Computed values

As substituting for S (next to 3 Sn) in ZrSn3S4Se4 (C2/m) (1 in 8) was studied in hybrid DFT (HSE06) (remark: doubtful: it includes the strain energy of another functional's geometry), where its substitution energy equals 1.67 eV.
Within DFT (r2SCAN), Bi_In (site 2 of 2) in super-Cmcm InSb (1 in 12) (remark: doubtful: this method may have relaxed the cell to another structure than the given one) is found to have a substitution energy of 0.49 eV.